{"compound": "indium monosulfide (InS)", "space_group": "#225", "system": "lattice fixed to that of InSe", "method": "LDA", "N(E) within ~0.2 eV of EF [states/eV per atom]": 0.541}
{"compound": "TiHfN", "space_group": "#65", "system": "-1% [100] uniaxial strain", "method": "optB88-vdW", "N(E) within ~0.2 eV of EF [states/eV per atom]": 0.459, "total energy per atom referenced to zero strain [meV per atom]": 1.414, "uniaxial stress (tension positive) [GPa]": -3.261}
{"compound": "FeMoCa2Si2", "space_group": "#115", "system": "external pressure of 1.5 GPa", "method": "GGA-PBE", "N(E) within ~0.2 eV of EF [states/eV per atom]": 0.616, "electron spin polarization in an energy window around EF [%]": 33.19, "largest local spin magnetic moment μ_spin [μB]": 2.301}
{"compound": "NiCo2Si6", "space_group": "#164", "system": "-1.2% biaxial strain parallel to (11-20)", "method": "LDA", "N(E) within ~0.2 eV of EF [states/eV per atom]": 0.235}
{"compound": "MoTaN", "space_group": "#129", "method": "WC", "N(E) within ~0.2 eV of EF [states/eV per atom]": 0.258}
{"compound": "V2LiNaSe4", "space_group": "#10", "system": "+1.5% [001] uniaxial strain", "method": "GGA-PBEsol", "N(E) within ~0.2 eV of EF [states/eV per atom]": 1.006, "electron spin polarization in an energy window around EF [%]": 99.34, "largest local spin magnetic moment μ_spin [μB]": 1.850, "total energy per atom referenced to zero strain [meV per atom]": 0.845, "uniaxial stress (tension positive) [GPa]": 0.992}
{"compound": "Mg", "space_group": "Im-3m", "method": "AM05", "N(E) within ~0.2 eV of EF [states/eV per atom]": 0.410, "⟨vF⟩ [10⁵ m/s]": 11.63, "elastic constant C11 [GPa]": 34.75, "elastic constant C12 [GPa]": 36.30, "elastic constant C44 [GPa]": 37.54}
{"compound": "TaMoP2Cl2", "space_group": "P-6m2", "method": "WC", "N(E) within ~0.2 eV of EF [states/eV per atom]": 0.658}
{"compound": "LiHgB2C2", "space_group": "P-3m1", "method": "r²SCAN+D3(BJ)-ATM", "N(E) within ~0.2 eV of EF [states/eV per atom]": 0.222}
{"compound": "Ru2NbTi", "space_group": "#123", "system": "+3.6% [110]/[001] shear strain", "method": "PBE+rVV10L", "N(E) within ~0.2 eV of EF [states/eV per atom]": 0.802, "⟨vF⟩ [10⁵ m/s]": 3.225}
{"compound": "ZrMoN2", "space_group": "P-6m2", "system": "-1.5% biaxial strain in the (0001) plane", "method": "GGA-PBEsol", "N(E) within ~0.2 eV of EF [states/eV per atom]": 0.254, "total energy per atom referenced to zero strain [meV per atom]": 9.889, "average in-plane stress (tensile positive) [GPa]": -9.464}
{"compound": "AlPNAs", "space_group": "#187", "system": "lattice fixed to that of AlBNAs", "method": "vdW-DF-cx", "N(E) within ~0.2 eV of EF [states/eV per atom]": 0.216, "⟨vF⟩ [10⁵ m/s]": 12.00}